## gas-phase electron-impact dissociative ionization e + Ge(OH)2 → Ge(OH)⁺ + OH + 2e
PBE0-D3(BJ)//ωB97X-D3(BJ) results
remark: not checked against measurements
thermodynamic threshold energy at 0 K: 11.32 eV

## gaseous AuCl(CO), name: carbonylchlorogold
r2SCAN-D4//ωB97X-D3(BJ) results
remark: not checked against measurements
vertical ionisation energy (VIE): 10.43 eV
adiabatic ionisation energy: 10.45 eV
electron affinity at the fixed neutral geometry: 0.58 eV
adiabatic EA: 0.93 eV
negative-ion vertical detachment energy: 1.98 eV

## polar o-phase (Pca21) ZrO2 (111) film with 5 layers of metal ions and vacuum on both sides, P ∥ c, 1 × (O → 2 F) per face, 46 Å² cell
r2SCAN+rVV10 results
remark: not checked against measurements; it may have no barrier to the lower form; only metastable
vacuum level offset ΔE_vac (positive polar face minus negative polar face): -1.26 eV
Δ(E_vac − E_VBM) relative to the bare film (bulk VBM, mean of the two faces): 0.69 eV

## coincidence interface of Cu(111) with W(110), 10:8 coincidence cell, rotation angle 5.3°, W strained by -0.3% and -2.3%
r2SCAN meta-GGA results
remark: this method missed its lab check; an idealized interface
W_adh: 3.78 J m-2

## gaseous Ru(cod), name: (1,5-cyclooctadiene)ruthenium
ωB97M-V//ωB97X-D3(BJ) results
remark: not checked against measurements; more diffuse functions might bind the anion more
adiabatic EA: 0.03 eV
negative-ion vertical detachment energy: 0.01 eV

## aqueous cleavage of the Si-N bond of SiF3-NHSiH3 (a cluster model of silicon nitride) by acetic acid, 3 additional explicit H₂O, etchant at 1 mol L⁻¹, associative reaction path
ωB97M-V/SMD//B3LYP-D4 results
remark: this method missed its lab check; no saddle was found, so a constrained structure stands in for it
electronic energy of TS1 (Si–O bond formation) relative to the isolated reactants: -25.6 kJ mol⁻¹

## free pair of neutral rubidium and molybdenum atoms, unrestricted formalism, lowest electronic state obtained
scalar-relativistic r2SCAN results
net number of unpaired spins at a separation of 0.3 Å: 1
net number of unpaired spins at a separation of 0.4 Å: 1
net number of unpaired spins at a separation of 0.45 Å: 1
net number of unpaired spins at a separation of 0.5 Å: 1
net number of unpaired spins at a separation of 0.6 Å: 1
net number of unpaired spins at a separation of 0.7 Å: 1

## beta-Ga2O3 (No. 12), N-for-O substitution, O site with CN = 3 (two neighbors are tetrahedral Ga), charge state -1, carrier scattering omitted, defect density 1E20/cm3, direction-averaged
PBEsol (partly with r2SCAN force constants) + T-matrix and Boltzmann transport results
remark: the same calculation in r2SCAN missed its lab check on dopants that give free carriers; the defect's scattering is probably a little low
κ_ph at T = 200 K: 27.1 W/m·K
κ_ph at T = 400 K: 11.9 W/m·K
κ_ph at T = 600 K: 7.70 W/m·K